DFT results

Compound  Symmetry  Functional  Result
ZnAl<sub>4</sub>As<sub>4</sub>Te  Cmc2<sub>1</sub>, #36  DFT-r2SCAN  incompressibility 69 GPa
Ca2Hf3ZrC4O2  Pmma  DFT-r2SCAN  V/N 13.0 Å3/atom